Computed values

Compound & Symmetry & System & Functional & Remark & Result \\
\hline
SiO2 on relaxed Si0.25Ge0.75(001) & - & Ge atom (bonded to 2 Si at 2.45 to 2.46 Å and 1 Ge at 2.54 Å; 0.0 Å from the defect's centre; 0.7 Å into the Si0.25Ge0.75 from the interface) at a Ge dangling bond (backed by two Si and one Ge) (charge -1; 0.7 Å into the Si0.25Ge0.75 from the interface) in a stack & PBEsol ΔSCF on HSE06 geometries & atoms' shifts narrowly missed their lab check; one small model of the interface; the alloy is an ordered stand-in & Ge 2p binding energy shift with respect to the same atom without the defect -1.22 eV; initial-state term of ΔEB(Ge 2p) relative to the same atom in the defect-free model -1.11 eV; ΔEB^final(Ge 2p), screening term only, vs. the same atom without the defect -0.11 eV \\
cubic Y2O3 & Ia-3 & F on O's site next to Ge on Y's site, charge +2, on the Y site with 6 O at 2.25 to 2.33 Å, atom: Ge with 4 O at 1.80 to 1.83 Å, part of the defect & HSE06 ΔSCF on r2SCAN geometries & such values missed their lab check & Ge 2p core-level shift with respect to Ge_Y in the +1 charge state 0.28 eV \\
diamond-cubic Ge & #227 & gallium–vacancy complex (Ga_Ge–V_Ge), at the measured lattice, charge -1, atom: Ge with 3 Ge at 2.51 Å, 2.0 Å from the defect & r2SCAN ΔSCF & such values missed their lab check; the ground state's spin is unsure; one k-point can split like atoms by about 0.3 eV & Ge 2p binding energy shift with respect to the pristine bulk -0.94 eV; initial-state term of ΔEB(Ge 2p) (defective minus perfect crystal) -0.91 eV; ΔEB(Ge 2p) due to final-state effects (vs. the pristine host) -0.03 eV \\
HfO2 on Ge(001) & - & Ge atom (bonded to 1 P at 2.40 Å and 3 Ge at 2.44 to 2.47 Å; bonded to the added P; 1.9 Å into the Ge from the interface) at a Ge dangling bond (backed by two Ge and one O) with P in place of the Ge (charge 0; 0.3 Å into the Ge from the interface) in a stack & HSE06 ΔSCF & atoms' shifts narrowly missed their lab check; one small model of the interface; includes a wider rearrangement of the stack & germanium 2p core-electron binding energy relative to its average inside the Ge with the defect absent -0.06 eV \\